Computed values

With ωB97M-V//ωB97X-D3(BJ), we obtain for the reactant complex of the gas-phase ligand exchange SiH(OCH3)3 + AlH3 → SiH2(OCH3)2 + AlH2(CH3O) (singlet) (remark: not checked against measurements) an enthalpy at 298 K relative to the separated reactants of -94.2 kJ/mol. Calculations on the reactant complex (RC) for the insertion reaction IrCl(CO)₃ + SiF₂ → Ir(SiClF₂)(CO)₃ in the gas phase (singlet) with PW6B95-D3(BJ)//ωB97X-D3(BJ) (remark: not checked against measurements) yield an enthalpy at 298 K relative to the separated reactants of -72.8 kJ/mol.